Within LDA, SnGe9 [Cm] (remark: doubtful: it includes the strain energy of another functional's geometry) is found to have a formation energy from the elements of 0.02 eV per atom.
Within SCAN, In1 Mg2 Ru1 [Imm2] (remark: doubtful: it includes the strain energy of another functional's geometry) is found to have a formation energy from the elements of -0.20 eV per atom.
Within HSE06, In1 La1 Sc1 [P4/nmm] (remark: doubtful: it includes the strain energy of another functional's geometry) is found to have a formation energy from the elements of -0.44 eV per atom.
Ge1 In1 Te2 [R-3m] was studied in MACE-MPA-0 (machine-learned potential), where its formation energy from the elements equals -0.21 eV per atom.
Within PBEsol, Cd1 Pb2 S5 Sn2 [R-3m] is found to have a formation energy from the elements of -0.51 eV per atom.
Within r2SCAN, ordered Sr0.5Ca0.5AuAs [Imm2] is found to have a formation energy from the elements of -1.02 eV per atom.
Mg1 S1 Se4 Te1 Zn5 [Cm] was studied in r2SCAN+D3(BJ) (remark: doubtful: it includes the strain energy of another functional's geometry), where its formation energy from the elements equals -0.86 eV per atom.
B7 N1 P6 [I-4m2] was studied in HSE06, where its formation energy from the elements equals -0.38 eV per atom.